Simulation summary

TiNiCo2Al10 (I4/mmm)
functional: PBEsol
remark: doubtful: the cell and its end members may not have kept one structure
energy of mixing from TiCoAl5 and NiCoAl5 in the P4/mmm structure: 25.95 meV/atom